compound; system; theory; remark; reaction energy relative to isolated adsorbed species, without coadsorbate interactions [eV]
acac* + O* → CH₃C(O)CHC(CH₂)O* + OH* on the Ir(100) surface; acac: acetylacetonate; rev-vdW-DF2; not checked against measurements; -0.58
C₂H₅(ads) → C₂H₄(ads) + H(ads) on Al-terminated D023-ZrAl₃(110); -; r²SCAN+rVV10//rev-vdW-DF2; not checked against measurements; 0.12
CH₃* → CH₂* + H* step on a θ-CuAl₂(101) slab with mixed Al/Cu termination; -; rev-vdW-DF2; not checked against measurements; 0.57
dissociation of CH₂OH* into HCHO* and H* on N-terminated ε-TaN(101̄1); -; RPBE//rev-vdW-DF2; not checked against measurements; -1.70